Simulation summary

- SbSeI [Pnma], Bi-for-Se substitution, site fraction 1/8: PBE+D3(BJ) (remark: doubtful) total spin moment m$_s$ of the cell 0.987 Bohr magnetons
- (11$\bar{2}$0) ferroelectric LiTaO$_3$ surface, film 5.1 angstroms in thickness: RPBE electron affinity (EA) 2.20 eV
- hcp Cd [P6$_3$/mmc], Ga at a substitutional site, site fraction 1/36: PET-MAD-S 1.6 (machine-learned potential) energy of substitution 0.43 eV
- (100) ordered SrZr$_{0.5}$Ti$_{0.5}$O$_3$ surface [I4/m], film 8.5 angstroms in thickness: vdW-DF-C09 calculated E$_{gap}$ 2.86 eV
- (010) MnFeCo$_2$ surface [Imm2], film 4.0 angstroms in thickness: MACE-MPA-0 (machine-learned potential) surface energy per unit area 2.04 J m-2
- (11$\bar{2}$0) CSi$_3$ surface [R3m], film 5.1 angstroms in thickness: GGA-PBEsol surface energy per unit area 1.18 J m-2
- (11$\bar{2}$0) CoAl$_2$ surface [P$\bar{3}$m1], film 6.9 angstroms in thickness: GGA-PBEsol magnetic moment 0.28 μ_B/atom
- ordered In$_{0.5}$Ga$_{0.25}$Al$_{0.25}$N [P3m1], neutral missing In atom (site 1 of 2), supercell size: 32 atoms: GGA-PBE total spin moment m$_s$ of the cell 3 Bohr magnetons, maximum local spin moment 0.506 Bohr magnetons
- (10$\bar{1}$1) ilmenite-type NaNbO$_3$ surface [R$\bar{3}$], film 13.4 angstroms in thickness: MACE-MPA-0 (machine-learned potential) surface energy per unit area 0.61 J m-2
- (11$\bar{2}$0) LaCu$_2$ surface [P6/mmm], film 10.7 angstroms in thickness: GGA-PBE electron work function 3.36 eV
- TaWMo$_{10}$ [I4/mmm]: optB88-vdW near-Fermi-level density of states (DOS, window half-width ≈ 0.4 eV) 0.585 states/eV per atom
- KMgBi [P4/nmm], (100) surface, 9.7 Å film: r²SCAN mean nearest-neighbour (NN) spacing 3.114 Å, slab thickness between the outermost nuclei 7.537 Å, separation of the closest pair of atoms 2.826 Å
- (110) zincblende CdTe surface [F$\bar{4}$3m], film 7.0 angstroms in thickness: HSE06 ionisation energy 5.78 eV; vs observed: ionisation energy 5.78 eV ((110) face, photothreshold)
- (11$\bar{2}$0) ZnSnBi$_2$ surface [R3m], film 7.0 angstroms in thickness: GGA-PBE near-Fermi-level density of states (DOS, window half-width ≈ 0.2 eV) 0.611 states/eV per atom
- CdZnO2 [P3m1], under -0.75% of biaxial strain in the (0001) plane (on the ordered crystal's own axes): GGA-PBEsol a-axis lattice constant 3.354 Å, lattice parameter c 5.677 Å
- (010) Na$_3$In$_2$CoO$_6$ surface [C2/m], film 9.4 angstroms in thickness: HSE06 ionisation energy 5.60 eV
- SrAl$_2$Si$_2$ [P$\bar{3}$m1]: PET-OMat-S (machine-learned potential) mean atomic volume 22.9 Å³ per atom
- (11$\bar{2}$0) In$_2$CS surface [P3m1], film 5.7 angstroms in thickness: GGA-PBE calculated E$_{gap}$ 0.22 eV
- ordered Zr$_{0.25}$Ti$_{0.75}$O$_2$ [Cmmm], neutral antisite Zr on the Ti sublattice (site 2 of 2), supercell size: 24 atoms: GGA-PBEsol mean radial displacement of the defect's first coordination shell (positive outward) 0.095 Å, greatest distance moved by any host atom 0.126 Å
- RuP, (100) slab, film thickness ~8 Å: r²SCAN electron work function 4.96 eV
- (001) Ni$_2$Cu$_3$ surface [Immm], film 12.7 angstroms in thickness: PET-OMat-S (machine-learned potential) surface energy per unit area 2.42 J m-2
- Nb$_3$V [Pmma]: GGA-PBEsol (remark: without LO-TO splitting) top zone-centre optical mode 244 cm^-1
- FeCoPt [Imm2]: MACE-MPA-0 (machine-learned potential) VRH shear modulus G 79.84 GPa, polycrystalline Young's modulus (Hill) 211.6 GPa, polycrystalline Poisson's ratio ν (Hill average) 0.325, polycrystalline longitudinal elastic wave velocity v$_l$ 4.864 km/s, transverse sound velocity v$_t$ of the polycrystalline aggregate 2.475 km/s, elastic Debye temperature θ$_D$ 349.8 K
- AgTaO$_3$ [R$\bar{3}$c], Mo-for-Ta substitution, site fraction 1/8: GGA-PBEsol (remark: doubtful) total spin moment m$_s$ of the cell 0.333 Bohr magnetons, maximum local spin moment 0.141 Bohr magnetons
- ordered Ge$_{1.5}$Si$_{1.5}$N$_4$ [Pm], neutral missing Ge atom (site 1 of 3), supercell size: 28 atoms: PBE0 (remark: doubtful: the result may have an error that comes from the set-up or the analysis) calculated occupied-unoccupied gap 0.000 eV
- ordered WS$_{1.75}$Se$_{0.25}$ [Pm]: PBE0@PBE calculated widest band gap in the vicinity of the Fermi level 2.027 eV, calculated occupied-unoccupied gap 2.027 eV
- ordered ScGa$_{0.5}$Al$_{0.5}$O$_3$ [R3], neutral missing Sc atom (site 2 of 2), supercell size: 40 atoms: LDA total spin moment m$_s$ of the cell 3 Bohr magnetons, maximum local spin moment 0.593 Bohr magnetons
- Cd$_8$Zn$_4$Se$_5$S$_3$Te$_4$ [P1]: revPBE+D3(BJ) calculated E$_{gap}$ 0.85 eV
- WP2 [C2/m], (100) surface, 14.8 Å film: PBE+rVV10L (remark: doubtful: it includes the strain energy of another functional's geometry) surface energy per unit area 1.86 J m-2
- ordered Sn$_{0.5}$Si$_{0.5}$O$_2$ [F222]: GGA-PBE formation energy from the elements -2.02 eV per atom
- CoCu2 [I4/mmm], (001) surface, 22.0 Å film: EAM (force field) surface energy per unit area 1.47 J m-2
- (0001) ReRu$_3$ surface [P6$_3$/mmc], film 8.6 angstroms in thickness: GGA-PBE near-Fermi-level density of states (DOS, window half-width ≈ 0.2 eV) 1.194 states/eV per atom